{"compound": "RbCl5", "space_group": "Cm, monoclinic", "method": "hybrid DFT (HSE06)", "calculated energy band gap [eV]": 3.60}
{"compound": "Co2Pt3", "space_group": "I4/mmm", "method": "DFT (r2SCAN)", "calculated energy band gap [eV]": 0.00}
{"compound": "ZnBeO2", "space_group": "I-42d, tetragonal", "method": "GW (G₀W₀@r2SCAN)", "calculated energy band gap [eV]": 5.48}
{"compound": "YScIr2Ge4", "space_group": "Immm, orthorhombic", "method": "DFT (r2SCAN)", "calculated energy band gap [eV]": 0.00}